Computed values

SiO$_{2}$(101) (α-cristobalite, single SiOH: 4.9 nm⁻²), Br atom (in Br2HHfS; bonded to Hf; one of 2 alike) of the adsorbed product of the step O-HfBr3* + H2S → O-HfBr2(SH)* + HBr (earlier: HfBr4 binds at O-H and loses Br as HBr), coverage 0.61 per nm² by PBEsol ΔSCF on r2SCAN+rVV10 geometries (remark: its lab check passed, but had no case like this; the product may have lower forms) → core-level Br 3d5/2 binding energy (from the vacuum level of the adsorbate-free surface, calibrated to one measured line) 74.87 eV
hydroxylated monoclinic HfO$_{2}$(-111) surface (2.3 terminal OH/nm², 2.3 bridging OH/nm²), Br atom (bonded to Hf of the surface; accepting an H bond from O) of reacted HfBr4 (split into Br3Hf (on Hf and O) and Br (on Hf)), coverage 0.76 per nm² by PBEsol ΔSCF on r2SCAN+rVV10 geometries (remark: its lab check passed, but had no case like this; other products may be lower) → core-level Br 3d5/2 binding energy (from the vacuum level of the adsorbate-free surface, calibrated to one measured line) 73.14 eV